LC-ωPBE-D3(BJ)/SMD//B3LYP-D4 run on Si–Ge scission in SiGe by F⁻(aq) with NH4⁺(aq) (cluster model: SiH(OH)2-GeH3), 3 additional explicit water molecules, 1 M preassociated etchant, associative pathway (remark: this method missed its lab check) finished: Gibbs free energy of the reactant complex relative to the separated reactants at 25 °C = 11.2 kJ mol⁻¹, G(TS1) − G(separated reactants) for Si–F formation at 25 °C = 36.2 kJ mol⁻¹, relative Gibbs energy of intermediate 1 (adduct, 25 °C, separated reactants = 0) = 30.8 kJ mol⁻¹, G(TS2) − G(separated reactants) for the Si–Ge bond-breaking step at 25 °C = 52.7 kJ mol⁻¹, G_rel of intermediate 2 after bond scission and attachment of a new group to the center (25 °C, reference: separated reactants) = 31.3 kJ mol⁻¹, Gibbs free energy of TS3 (H transfer) relative to the separated reactants at 25 °C = 34.5 kJ mol⁻¹
CCSD(T)//ωB97X-D3(BJ) run on the gas-phase protolysis Al(CH3CH(CH3)O)(CH3)(OH) + H2O → Al(CH3CH(CH3)O)(OH)2 + CH4 finished: Δ_rH(298 K) = -133.3 kJ mol⁻¹